F-43m NiMnSb(110) on I-42d CuAlSe2(101); r2SCAN+rVV10 with HSE06 band edges (remark: this method failed a lab check: a barrier's change between two metals on one substrate); electron Schottky barrier 1.20 eV; hole Schottky barrier 1.11 eV
PtSe2(0001)/AlTaO4(010) Schottky contact; r2SCAN+rVV10 with HSE06 band edges (remark: this method failed a lab check: a barrier's change between two metals on one substrate); electron Schottky barrier 2.72 eV; hole Schottky barrier 2.27 eV